HSE06 ΔSCF on r2SCAN+rVV10 geometries run on CH₃-terminated amorphous SiO₂ (4.1 Si-CH₃ nm⁻²), Zr atom (in Cl3Zr; bonded to 3 Cl, and to O of the surface) of reacted ZrCl4 (split into Cl3Zr (on O) and Cl (on Si)), surface coverage 0.69 nm⁻² (remark: not checked against measurements; one small patch, and a learned potential made the glass; other products may be lower; less sure for a transition metal in a compound) finished: EB(Zr 3d5/2) − EB(Zr 3d5/2 of Zr bonded to 4 Cl in gas-phase ZrCl₄) = -1.46 eV